Q: What does r²SCAN give for WTiZrSi6 in P2 ((001) biaxial strain, ε = +0.75%)?
A: The lattice constant a is 4.811 Å, the lattice constant b is 6.638 Å, the lattice constant c is 4.774 Å, the density is 6.154 g/cm³, the mean distance to the nearest neighbour is 2.568 Å and the shortest distance from W to its first shell of neighbours is 2.583 Å.

Task: estimate the rev-vdW-DF2 result for 1T-titanium diselenide ((0001) biaxial strain, ε = -0.8%).
Answer: density of states within about 0.2 eV of the Fermi level 0.315 states/eV per atom, mean Fermi velocity 3.997 10⁵ m/s, energy relative to the unstrained cell 1.345 meV/atom and mean in-plane stress, positive in tension -1.049 GPa

Task: estimate the PET-OMat-S (machine-learned potential) result for Pt3TeO6 in R3 (remark: without LO-TO splitting).
Answer: highest zone-center phonon 542 cm⁻¹

Q: What does PBE give for MoPd3Si4 in Pm (at 8 GPa)?
A: The volume is 14 Å³ per atom.

Q: What does PBEsol give for Co8Mo3Ti in P-4m2 (at the lattice parameters of TiNb3Co8)?
A: The mean distance to the nearest neighbour is 2.452 Å and the mean distance from the Mo site to its 16 nearest neighbours is 2.768 Å.

Task: estimate the PET-OMat-S+D3(BJ) (machine-learned potential) result for half-Heusler NiLuSb.
Answer: formation energy -0.9 eV per atom

Q: What does RPBE give for AlBiO3 in P6_3/mmc (at the lattice parameters of YAlO3)?
A: The computed smallest direct gap is 1.686 eV.

Task: estimate the PW91 result for a sheet of HfSnS4.
Answer: computed smallest direct gap 0.959 eV